Formula & Symmetry & Method & Volume [Å³/atom] \\
\hline
Na2LiTaO4 & Cm & LDA & 10.8 \\